Calculated properties

* Th2Cu7Ga3 (space group #10), (10-2) face: DFT (r2SCAN) surface energy 1.51 J m⁻²
* Ca2Au10Bi3 (space group #160), (01-15) face: r²SCAN+rVV10 surface energy 0.96 J m⁻²
* MgIn2Se2S2 (space group R-3m), (0001) surface: r²SCAN+rVV10 surface energy 0.12 J m⁻²
* NaCu2PSe4 (space group #121), (100) face: DFT (r2SCAN) (remark: perhaps lowered by a distortion) surface energy 0.26 J m⁻²
* Hg2SiF5 (space group #8), (11-1) face: r²SCAN+rVV10 surface energy 0.30 J m⁻²
* LiInGe2Se6 (space group Cc), (11-1) surface: DFT (r2SCAN) surface energy 0.21 J m⁻²
* Mg3Ga3Al (space group Imm2), (015) surface: DFT (r2SCAN) surface energy 0.81 J m⁻²
* L12 TiPd3 (space group #221), (221) face: DFT (r2SCAN) surface energy 1.95 J m⁻²